We ran DFT-r2SCAN on TaV$_{2}$In (F$\bar{4}$3m) and found that its calculated bandgap is 0.00 eV.
When SrCoO(AsO4) (C2/c) is calculated with r2SCAN+U, the volumetric mass density is 4.94 g cm⁻³ and the signed distance to the hull of all other phases (positive above) is 16 meV/atom.